Compound, Space group, Case, Method, Remark, Result
Al3N2Sb, P3m1, on the lattice of Al3N2As, r2SCAN, -, lowest zone-center optical phonon frequency (negative if imaginary) 65.89 cm-1
AuCaSb, P6₃mc, +1.2% uniaxial strain along [1-100], r2SCAN, -, DOS near EF (about ±0.2 eV) 0.038 states/eV per atom; strain energy per atom 1.057 meV per atom; uniaxial stress (tension positive) 1.129 GPa
CNZr₂, Pmmn, -, PBEsol, -, electrical resistivity at 300 K 12.3 uOhm cm
BiO₆Ra₂Sc, Fm-3m, -, LDA, doubtful, electron effective mass m* 0.52 m₀